According to DFT-r2SCAN, P$_2$Te$_3$O$_{11}$ (010) (P2$_1$/c) has a surface energy of 0.6 J/m².